Simulation summary

Q: What does r²SCAN give for TiW2Si2C5 (space group No. 156)?
A: The unit cell dimension a is 3.143 Å and the length of lattice vector c is 13.93 Å.

Q: What does HSE give for Ir8Mg5CdSi2 (space group Amm2)?
A: The average DOS within approximately ±0.4 eV of the Fermi level is 0.234 states/eV per atom and the mixing energy relative to Ir4Cd3Si and Ir4Mg3Si in the I4/mmm structure is -11.31 meV per atom.